DFT results

Task: estimate the r2SCAN result for Fe3Co8Pd2 (C2/m).
Answer: average DOS within approximately ±0.4 eV of the Fermi level 0.730 states/eV per atom, spin polarisation in the vicinity of the Fermi level -65.89 % and maximum local spin moment 3.037 μB

Task: estimate the PBEsol result for a neutral Sc-on-Au antisite in Sc4AuZnGa2 (R-3m) (32-atom cell).
Answer: average DOS within approximately ±0.4 eV of the Fermi level 0.881 states/eV per atom

Task: estimate the r2SCAN result for BaPd3Ga4 (P4/mmm, No. 123).
Answer: average DOS within approximately ±0.4 eV of the Fermi level 0.423 states/eV per atom

Task: estimate the HSE06 result for Ti2Ta2CoAl7 (Imm2).
Answer: average DOS within approximately ±0.4 eV of the Fermi level 0.351 states/eV per atom, spin polarisation in the vicinity of the Fermi level -3.83 % and maximum local spin moment 1.942 μB

Q: What does PBEsol give for Sb substituting for Bi in Ti6PdBi (Pm-3) (1 in 4)?
A: The average DOS within approximately ±0.4 eV of the Fermi level is 1.121 states/eV per atom.

Task: estimate the HISS result for a neutral missing W atom (v_W) (site 3 of 3) in W7Mo5 (Cmmm, No. 65) (24-atom host supercell).
Answer: average DOS within approximately ±0.4 eV of the Fermi level 0.412 states/eV per atom

Task: estimate the r2SCAN result for Cu replacing Mg (Cu_Mg) in MgZrIn6 (P4/mmm, No. 123) (1 in every 4 substituted).
Answer: average DOS within approximately ±0.4 eV of the Fermi level 0.426 states/eV per atom

Task: estimate the r²SCAN+D3(BJ)-ATM+SOC result for SrLaRh2N2 (P-4m2, No. 115).
Answer: average DOS within approximately ±0.4 eV of the Fermi level 0.368 states/eV per atom

Task: estimate the r2SCAN result for Nb replacing vanadium (Nb_V) in A15 V3Co (1 in every 24 substituted).
Answer: average DOS within approximately ±0.4 eV of the Fermi level 0.945 states/eV per atom

Q: What does HSE06 give for VMoPt12Pd2 (I4/mmm, No. 139)?
A: The average DOS within approximately ±0.4 eV of the Fermi level is 0.733 states/eV per atom, the highest Γ-point phonon frequency of the simulation cell is 205.4 cm^-1 and the energy relative to the composition-weighted average of VPt6Pd and MoPt6Pd in their P4/mmm forms is 0.149 meV per atom.

Task: estimate the r²SCAN+SOC result for Pt replacing Cu (Pt_Cu) (site 3 of 4) in ordered Mg0.75Zn0.25Cu2 (Cm, No. 8) (1 in every 24 substituted).
Answer: average DOS within approximately ±0.4 eV of the Fermi level 0.354 states/eV per atom

Task: estimate the rev-vdW-DF2 result for the neutral Ag self-interstitial (Ag_i) in AgSn2InTe4 (P2/m, No. 10) (32-atom host supercell).
Answer: average DOS within approximately ±0.4 eV of the Fermi level 0.373 states/eV per atom